First-principles data

Ti₇VSi₈ (Pmmm), substitutional arsenic impurity at the silicon site (next to 4 Si, 7 Ti and 1 V), 1 of 16 replaced / DFT (LDA) / density of states within about 0.4 eV of the Fermi level: 0.666 states/eV per atom